First-principles data

* IrCuZn3 intermetallic (C2/m, monoclinic): r2SCAN meta-GGA unscreened plasma energy of the conduction electrons 4.89 eV, smallest eigenvalue of the unscreened plasma frequency tensor 4.14 eV, energy of the lowest-lying plasmon 15.83 eV, −Re(ε)/Im(ε) at a wavelength of 633 nm 0.23, solar absorptivity of the opaque material 39 %, light transmittance τv of a 10 nm layer 26 %
* BaScZn4 intermetallic (P6/mmm, hexagonal): r2SCAN meta-GGA unscreened plasma energy of the conduction electrons 3.15 eV, smallest eigenvalue of the unscreened plasma frequency tensor 1.53 eV, energy of the lowest-lying plasmon 10.98 eV, −Re(ε)/Im(ε) at a wavelength of 633 nm 0.15, solar absorptivity of the opaque material 44 %, light transmittance τv of a 10 nm layer 33 %